Calculated properties

According to RPBE//r²SCAN+rVV10, the ligand transfer F* + TiCl4 → Cl* + TiFCl3, which hands Cl to a top Cd atom (originally bonded to 7 F) on (111) CdF2 (1.50 nm² surface cell) (remark: r2SCAN+rVV10 missed its lab check on barriers; a higher saddle may lie on the way; a more strongly bound state lies off this path) has a largest cumulative energy rise from any state to a later one on the reaction and desorption pathway of 0.56 eV.
According to B3LYP-D4/C-PCM, the second intermediate in the aqueous oxidation of the Si-Si bond of Si(SiH3)(OH)2-SiH3 (a cluster model of silicon) by H2O2 (2 further explicit waters, etchant at 1 mol/L, multistep oxidation; at this point: adduct) has a r(Si–Si_leaving) of 2.356 Å.
According to r²SCAN+rVV10//rev-vdW-DF2, SiBrI* → SiI* + Br* on the Si/Ti-terminated C54-TiSi2(131) surface (lattice parameters a < b < c) (remark: the same calculation in rev-vdW-DF2 missed its lab check; a bond is so stretched that an adsorbate may be little more than its pieces; further bonds break past the saddle) has a forward barrier Ea,fwd, referenced to the adsorbed reactant of 0.00 eV.
According to r2SCAN, cleavage fracture on (01-12) planes in trigonal intermetallic Ni2Al3 in P-3m1, no. 164 (Strukturbericht D5_13, fracture plane between atomic layers 1.83 Å apart, Ni+Al outermost on each half) (remark: the indices depend on the axes' setting, which may be turned 180° about c from the usual one) has a decohesion energy without relaxation at a separation of 1.4 Å beyond the equilibrium interplanar spacing of 3.058 J/m^2, a decohesion energy without relaxation at a separation of 1.9 Å beyond the equilibrium interplanar spacing of 3.680 J/m^2, a decohesion energy without relaxation at a separation of 2.6 Å beyond the equilibrium interplanar spacing of 4.035 J/m^2, a decohesion energy without relaxation at a separation of 3.6 Å beyond the equilibrium interplanar spacing of 4.184 J/m^2 and an unrelaxed W_sep at large separation of 4.217 J/m^2.